clean copper (111) surface, reaction Hf(NEtMe)4 → Hf(NEtMe)3* + NEtMe* (Hf(NEtMe)4 = tetrakis(ethylmethylamido)hafnium) at a full inhibitor layer of butanethiol (bound by BuSH → C4H9S* + ½ H2; 6.1 per nm²), less one molecule per cell,, lateral cell area 1.48 nm², under 10 Pa of gas; transition-state theory on optB88-vdW//r2SCAN+rVV10 (remark: not checked against measurements; a surface atom is drawn up, over an unknown barrier; from a constrained structure, not a true saddle; with estimated vibrations); decadic logarithm of the rate coefficient in s⁻¹ for reaction out of the adsorbed state at 250 °C -21.5
clean ruthenium (0001) surface, reaction [C6H15O3Si]* + Ru(EtCp)(dmpd) → dmpd* + [C6H15O3Si]Ru(EtCp)* (Ru(EtCp)(dmpd) = (2,4-dimethylpentadienyl)(ethylcyclopentadienyl)ruthenium) at a full inhibitor layer of trimethoxy(propyl)silane (bound by Si(nPr)(OMe)3 → SiC6H15O3* + ½ H2; 1.9 per nm²), lateral cell area 1.57 nm², under 10 Pa of gas; transition-state theory on rev-vdW-DF2//r2SCAN+rVV10 (remark: not checked against measurements; from a constrained structure, not a true saddle; with estimated vibrations); decadic logarithm of the rate coefficient in s⁻¹ for reaction out of the adsorbed state at 250 °C -25.3
methylated amorphous SiO2 (a model of SiOCH), with 2.8 Si-CH3 and 1.4 OH per nm², reaction O-[C10H23Si]* + Ru(EtCp)2 → O-Ru(EtCp)* + [C10H23Si]EtCp (Ru(EtCp)2 = bis(ethylcyclopentadienyl)ruthenium) at a full inhibitor layer of (dimethylamino)dimethyl(octyl)silane (bound by SiMe2(nOct)(NMe2) + H* → SiC10H23* + C2H7N; 0.7 per nm²), 1.45 nm² cell, gas at 10 Pa; transition-state theory on ωB97M-V//r2SCAN+rVV10 (remark: not checked against measurements; a higher saddle may lie on the way; from a constrained structure, not a true saddle; one patch of a glass that a learned potential made; the slab may have a lower form; with estimated vibrations); decadic logarithm of the rate coefficient in s⁻¹ for reaction out of the adsorbed state at 250 °C -22.2
amorphous Al2O3 with 7.2 OH per nm², reaction Mo(cht)(CO)3 → Mo(cht)(CO)2* + CO (Mo(cht)(CO)3 = tricarbonyl(cycloheptatriene)molybdenum) at a full inhibitor layer of acetic acid (bound by AcOH + OH* → C2H3O2* + H2O; 5.4 per nm²), less one molecule per cell,, 1.11 nm² cell, gas at 10 Pa; transition-state theory on HSE06-D3(BJ)//r2SCAN+rVV10 (remark: not checked against measurements; a spectator ligand has slipped on or left its metal; one patch of a glass that a learned potential made; the reference layer relaxed to a lower form; the slab has a lower form; with estimated vibrations); decadic logarithm of the rate coefficient in s⁻¹ for reaction out of the adsorbed state at 250 °C -15.6
dimerized Si(100)-(2×1) surface saturated with one H atom per dimer atom, reaction Si-H* + Hf(MeCp)2Me(OMe) → Si-Hf(MeCp)2Me* + MeOH (Hf(MeCp)2Me(OMe) = methoxo(methyl)bis(methylcyclopentadienyl)hafnium), lateral cell area 1.18 nm², under 10 Pa of gas; transition-state theory on optB88-vdW//r2SCAN+rVV10 (remark: r2SCAN+rVV10 missed its lab check on sticking probabilities; a lower path may exist; the saddle may be that of another motion; with estimated vibrations); decadic logarithm of the rate coefficient in s⁻¹ for reaction out of the adsorbed state at 250 °C -3.4
amorphous HfO2 with 6.7 OH per nm², reaction O-H* + Hf(NMe2)4 → O-Hf(NMe2)3* + HNMe2 (Hf(NMe2)4 = tetrakis(dimethylamido)hafnium) at a full inhibitor layer of (dimethylamino)trimethylsilane (bound by SiMe3(NMe2) + H* → SiC3H9* + C2H7N; 2.5 per nm²), less one molecule per cell,, 1.19 nm² cell, gas at 10 Pa; transition-state theory on ωB97M-V//r2SCAN+rVV10 (remark: not checked against measurements; from a constrained structure, not a true saddle; one patch of a glass that a learned potential made; with estimated vibrations); decadic logarithm of the rate coefficient in s⁻¹ for reaction out of the adsorbed state at 250 °C 12.0; log10 of the reverse rate constant in s⁻¹ at 250 °C 11.2; log10 of the reaction probability per surface collision at 250 °C 0.0
hydroxylated monoclinic ZrO2(-111), with 4.5 bridging OH per nm², reaction C4H12NSi* + H2O → C4H13NOSi + H* at a full inhibitor layer of bis(dimethylamino)dimethylsilane (bound by SiMe2(NMe2)2 + H* → SiC4H12N* + C2H7N; 2.3 per nm²), 1.33 nm² cell, gas at 10 Pa; transition-state theory on rev-vdW-DF2//r2SCAN+rVV10 (remark: r2SCAN+rVV10 missed its lab check on layers' densities and losses; a higher saddle may lie on the way; with estimated vibrations); decadic logarithm of the rate coefficient in s⁻¹ for reaction out of the adsorbed state at 250 °C -0.4
a-TiO₂ with a surface OH coverage of 4.1 per nm², reaction O-[C4H12NSi]* + MoCl5 → O-MoCl4* + [C4H12NSi]Cl* at a full inhibitor layer of bis(dimethylamino)dimethylsilane (bound by SiMe2(NMe2)2 + H* → SiC4H12N* + C2H7N; 2.0 per nm²), lateral cell area 1.46 nm², under 10 Pa of gas; transition-state theory on rev-vdW-DF2//r2SCAN+rVV10 (remark: not checked against measurements; one patch of a glass that a learned potential made; the adsorbed precursor is ionized, so this holds only at about one per cell; with estimated vibrations); decadic logarithm of the rate coefficient in s⁻¹ for reaction out of the adsorbed state at 400 °C 5.4
clean molybdenum (110) surface, reaction SiMe3(NHSiMe3) → hmds* + H* (by N-H scission; SiMe3(NHSiMe3) = hexamethyldisilazane), lateral cell area 1.12 nm², under 10 Pa of gas; transition-state theory on rev-vdW-DF2//r2SCAN+rVV10 (remark: this method missed its lab check on sticking probabilities; with estimated vibrations); decadic logarithm of the rate coefficient in s⁻¹ for reaction out of the adsorbed state at 250 °C 7.2
a-Si₃N₄ with an areal density of 4.3 per nm² for NH₂ and 4.3 per nm² for NH, reaction MoCl5 → MoCl5* (in which the surface's Si-N bond parts), lateral cell area 1.16 nm², under 10 Pa of gas; transition-state theory on optB88-vdW//r2SCAN+rVV10 (remark: r2SCAN+rVV10 missed its lab check on sticking probabilities; includes a surface proton's move; its edge-sharing tetrahedra may be unusually reactive; one patch of a glass that a learned potential made; the slab has a lower form; with estimated vibrations); decadic logarithm of the rate coefficient in s⁻¹ for reaction out of the adsorbed state at 250 °C 0.4
clean (100)-oriented TiN surface, reaction Ru(PhEt)(Et-chd) → Ru(PhEt)* + Et-chd* (Ru(PhEt)(Et-chd) = (1-ethyl-1,4-cyclohexadiene)(ethylbenzene)ruthenium) at a full inhibitor layer of butanethiol (bound by BuSH → C4H9S* + ½ H2; 5.6 per nm²), less one molecule per cell,, lateral cell area 1.78 nm², under 10 Pa of gas; transition-state theory on rev-vdW-DF2//r2SCAN+rVV10 (remark: not checked against measurements; a structure isn't fully relaxed; from a constrained structure, not a true saddle; the reference layer relaxed to a lower form; with estimated vibrations); decadic logarithm of the rate coefficient in s⁻¹ for reaction out of the adsorbed state at 250 °C -33.6
a-Ta₂O₅ with a surface OH coverage of 4.7 per nm², reaction C3H9Si* + H2O → C3H10OSi + H* at a full inhibitor layer of (dimethylamino)trimethylsilane (bound by SiMe3(NMe2) + H* → SiC3H9* + C2H7N; 3.9 per nm²), lateral cell area 1.27 nm², under 10 Pa of gas; transition-state theory on rev-vdW-DF2//r2SCAN+rVV10 (remark: r2SCAN+rVV10 missed its lab check on layers' densities and losses; a higher saddle may lie on the way; one patch of a glass that a learned potential made; the slab has a lower form; with estimated vibrations); decadic logarithm of the rate coefficient in s⁻¹ for reaction out of the adsorbed state at 250 °C -2.6
clean tungsten (110) surface, reaction Mo(CO)6 → Mo(CO)5* + CO* at a full inhibitor layer of acetic acid (bound by AcOH → C2H3O2* + ½ H2; 7.4 per nm²), lateral cell area 1.48 nm², under 10 Pa of gas; transition-state theory on rev-vdW-DF2//r2SCAN+rVV10 (remark: not checked against measurements; a structure isn't fully relaxed; from a constrained structure, not a true saddle; the inhibitors move aside, over an unknown barrier; with estimated vibrations); decadic logarithm of the rate coefficient in s⁻¹ for reaction out of the adsorbed state at 250 °C -50.0
a-Si₂N₂O with mixed termination (1.7 NH₂ + 3.4 OH + 3.4 NH per nm²), reaction N-H* + SiH4 → N-SiH3* + H2, lateral cell area 1.18 nm², under 10 Pa of gas; transition-state theory on optB88-vdW//r2SCAN+rVV10 (remark: r2SCAN+rVV10 missed its lab check on sticking probabilities; its edge-sharing tetrahedra may be unusually reactive; one patch of a glass that a learned potential made; the slab has a lower form; with estimated vibrations); decadic logarithm of the rate coefficient in s⁻¹ for reaction out of the adsorbed state at 250 °C -3.0
AlN(0001) fully covered by NH₂ and NH₃ in a 3:1 ratio, one per top Al site, reaction N-H* + Ru(cymene)(chd) → N-Ru(chd)(cymene·H)* (Ru(cymene)(chd) = (1,3-cyclohexadiene)(p-cymene)ruthenium), lateral cell area 1.00 nm², under 10 Pa of gas; transition-state theory on optB88-vdW//r2SCAN+rVV10 (remark: r2SCAN+rVV10 missed its lab check on sticking probabilities; a lower path may exist; crowded by its periodic images; the polar slab has an unscreened field; with estimated vibrations); decadic logarithm of the rate coefficient in s⁻¹ for reaction out of the adsorbed state at 250 °C -11.1